[r2SCAN+U+rVV10] YMnCl₆ (C2): magnetic moment = 0.50 μB/atom
[DFT (r2SCAN)] ScZr₄Pd₅ (P4/mmm): plasma frequency = 5.09 eV, rms Fermi velocity = 4.49 ×10⁵ m/s, resistivity times mean free path = 9.18 ×10⁻¹⁶ Ω m², lowest plasma frequency = 4.22 eV, highest plasma frequency = 5.48 eV, resistivity times mean free path along best axis = 7.93 ×10⁻¹⁶ Ω m²